## RuSi in Pm-3m, in tension along [221], other stresses relaxed
r²SCAN results
remark: past the first instability in r2SCAN
distance between the Ru-Si neighbours that the load stretches most (at 22.5% tensile strain): 3.111 Å
distance between the Ru-Si neighbours that the load stretches most (at 25% tensile strain): 3.179 Å
distance between the Ru-Si neighbours that the load stretches most (at 27.5% tensile strain): 3.248 Å
distance between the Ru-Si neighbours that the load stretches most (at 30% tensile strain): 3.315 Å